Simulation summary

DFT-PBEsol predicts that tetragonal Tl2Ba2CuO6 (+3% (100) biaxial strain, out-of-plane dimension fixed) (remark: doubtful) has an average DOS within approximately ±0.4 eV of the Fermi level of 0.106 states/eV per atom. DFT-PBEsol predicts that N3 Ti1 Zr2 (space group Immm) has a V/N of 11 Å^3/atom. DFT-PBE gives C4 Nb1 V3 (space group Pm-3m) (remark: without LO-TO splitting) a top zone-centre optical mode of 708 1/cm. PBE0@PBE predicts that Si3 Sn1 (space group P-4m2) has a calculated E_gap of 1.3 eV.